{"formula": "a-InGaZnO4:F_i", "case": "at a site where it rests at charge -1 as a fluoride ion, with F bonded to Zn at 2.08 Å, In at 2.20 Å, Zn at 2.39 Å, Zn at 2.50 Å, Fermi level at the conduction band minimum, against ½F2", "xc": "HSE06 (relaxed in HSE06)", "remark": "a learned potential made the glass; not checked against measurements; one site in one model", "formation energy (charge -1) [eV]": -3.16}
{"formula": "an extra Sn atom in amorphous Al2O3", "case": "charge +1, Fermi level at mid-gap, mean over cells' lowest sites", "xc": "DD-PBE0 on r²SCAN geometries", "remark": "not checked against measurements; a learned potential made the glass", "solution energy (against a free Sn atom) [eV]": -0.94}